Simulation summary

| formula | system | method | remark | 0 K thermochemical limit for the reaction [eV] |
|---|---|---|---|---|
| gas-phase dissociative ionization e⁻ + SiF3(iPr-amd) → SiF2(iPr-amd) + F⁺ + 2 e⁻ | iPr-amd: N,N'-diisopropylacetamidinato | B2GP-PLYP-D3(BJ)//ωB97X-D3(BJ) | not checked against measurements | 24.25 |
| gas-phase dissociative ionization e⁻ + Fe(acac)3 → Fe(acac)2 + acac⁺ (rearranged) + 2 e⁻ | acac: acetylacetonato | ωB97M-V//ωB97X-D3(BJ) | not checked against measurements | 10.36 |
| the gas-phase ion-pair formation e⁻ + Pt(MeCp)Me2(NH2) → Pt(MeCp)Me(NH2)⁺ + CH3⁻ + e⁻ | - | B2GP-PLYP-D3(BJ)//ωB97X-D3(BJ) | not checked against measurements | 8.01 |
| gas-phase ion-pair formation e⁻ + SbCl3(PMe3) → SbCl2(PMe3)⁺ + Cl⁻ + e⁻ | - | B2GP-PLYP-D3(BJ)//ωB97X-D3(BJ) | not checked against measurements | 5.61 |
| gas-phase dissociative electron attachment e⁻ + AlMe(NMe2)2 → Al(NMe2)2⁻ + CH3 | - | CCSD(T)//ωB97X-D3(BJ) | not checked against measurements | 2.38 |
| the gas-phase ion-pair formation e⁻ + Htriaz → CH3CHNNNHCH(CH3)2⁺ + CH3⁻ + e⁻ | parent molecule: 1,3-diisopropyltriazene | CCSD(T)//ωB97X-D3(BJ) | not checked against measurements | 9.16 |
| gas-phase ion-pair formation e⁻ + W(CO)5(py) → W(CO)4(py)⁻ + CO⁺ + e⁻ | py: pyridine | r2SCAN-D4//ωB97X-D3(BJ) | not checked against measurements | 13.97 |
| the gas-phase dissociative ionization e⁻ + Mo(CO)5(py) → Mo(CO)4(py) + CO⁺ + 2 e⁻ | py: pyridine | ωB97M-V//ωB97X-D3(BJ) | not checked against measurements | 15.68 |